r2SCAN meta-GGA predicts that Ag2 La2 Zn3 [C2/m, #12] has a real part of the dielectric function at 633 nm of -10 and an imaginary part of the dielectric constant at a wavelength of 633 nm of 15.